- bare monoclinic HfO2(-111), surface Hf atom (bonded to 6 O, and to O of the adsorbate; 1.2 Å below the adsorbate-free surface's top heavy atom) beside reacted H2O (split into OH (on Hf) and H (on O)), coverage 0.76 per nm²: PBEsol ΔSCF on r2SCAN+rVV10 geometries (remark: its lab check passed, but had no case like this; other products may be lower; less sure for a transition metal in a compound) hafnium 4f7/2 core-electron binding energy shift (ΔCEBE) from the same level in the substrate -0.16 eV
- Si(100)-(2×1), with one Cl on each dimer atom, Hf atom (in HfI3; bonded to 3 I, and to Cl of the surface) of reacted HfI4 (split into ClHfI3 (with Cl from the slab, with no bond to the surface) and I (on Si)), coverage 0.85 per nm²: r2SCAN ΔSCF on r2SCAN+rVV10 geometries (remark: not checked against measurements; other products may be lower; less sure for a transition metal in a compound) XPS chemical shift of Hf 4f7/2 vs. Hf bonded to 4 I in HfI4(g) -0.74 eV, initial-state component of the Hf 4f7/2 binding energy shift with respect to Hf coordinated by 4 I atoms in gaseous HfI4 0.06 eV, final-state contribution to the Hf 4f7/2 core-level shift relative to Hf bonded to 4 I in gas-phase HfI4 -0.80 eV
- (101)-oriented α-cristobalite SiO2 with a single-silanol surface concentration of 4.9 × 10¹⁴ cm⁻², Hf atom (in C6H19HfInN3O2; bonded to O and 3 N) of the adsorbed product of the step In-O-H* + Hf(NMe2)4 → In-O-Hf(NMe2)3* + HNMe2 (earlier: InMe3 binds at O-H and loses Me as CH4, then H2O replaces the grafted group's Me with OH, releasing CH4 (twice)), adsorbed at an areal density of 0.61/nm²: HSE06 ΔSCF on r2SCAN+rVV10 geometries (remark: not checked against measurements; the product may have lower forms; less sure for a transition metal in a compound) Hf 4f7/2 binding energy shift relative to Hf bonded to 4 N in gas-phase Hf(NMe2)4 1.27 eV
- β-Si3N4(0001) with 6.0 NH2 and 6.0 NH per nm², Hf atom (in H7HfIN3Si; bonded to 3 N, and to 4 N of the surface) of the adsorbed product of the step Hf-N-H* + SiH2I2 → Hf-N-SiH2I* + HI (earlier: HfCl4 binds at N-H and loses Cl as HCl, then NH3 replaces the grafted group's Cl with NH2, releasing HCl (three times)), coverage 0.67 per nm²: r2SCAN ΔSCF on r2SCAN+rVV10 geometries (remark: not checked against measurements; the product may have lower forms; less sure for a transition metal in a compound) XPS chemical shift of Hf 4f7/2 vs. Hf bonded to 4 Cl in HfCl4(g) -4.91 eV, initial-state component of the Hf 4f7/2 binding energy shift with respect to Hf coordinated by 4 Cl atoms in gaseous HfCl4 -3.68 eV, final-state contribution to the Hf 4f7/2 core-level shift relative to Hf bonded to 4 Cl in gas-phase HfCl4 -1.23 eV